Simulation summary

1. chalcopyrite CuInTe$_{2}$: HSE06 hybrid DFT ΔE$_{f}$ -0.43 eV per atom [expt.: formation enthalpy = -107.1 kJ/mol]
2. tetragonal Ca5 Ge1 Si2 (I4/mcm, #140): DFT (PBEsol) theoretical density 2.61 g cm⁻³, E$_{compound}$ − E$_{competing}$ phases -6 meV per atom, total DOS at the Fermi energy 0.45 per eV per atom
3. hexagonal Al1 In1 O3 (P6$_{3}$/mmc, #194): derived from AMSET without the carriers' screening of phonons (r2SCAN's bands fitted to HSE06's, with spin-orbit coupling), and from the phonons' Boltzmann equation (r2SCAN) maximum n-type thermoelectric figure of merit at 900 K (κ$_{L}$ scaled from 300 K) 0.0259
4. orthorhombic Al1 H5 Mg1 (C222$_{1}$, #20): r2SCAN+rVV10 highest principal lattice thermal conductivity (LTC) at 300 K from an r2SCAN phonon BTE calculation 22.21 W m⁻¹ K⁻¹